## magnesium monoxide (MgO), substitutional Ag impurity at the Mg site, charge -1, atom: Mg with 6 O at 1.95 to 2.12 Å, 4.3 Å from the defect
HSE06 ΔSCF on r²SCAN geometries results
remark: such values missed their lab check, which had only other elements; the frozen core may make Mg's shifts 10 to 20% too large
Mg 2p binding energy shift with respect to the pristine bulk: -0.68 eV

## carbon (C) (Fd-3m), complex formed by substitutional B and substitutional Mg, charge -1, atom: Mg with 12 C at 1.86 to 2.58 Å and 1 B at 1.90 Å, part of the defect
HSE06 ΔSCF on r²SCAN geometries results
remark: such values missed their lab check, which had only other elements; one k-point can split like atoms by about 0.3 eV; the frozen core may make Mg's shifts 10 to 20% too large
Mg 2p XPS chemical shift vs. Mg on the C site (q = -2): 2.58 eV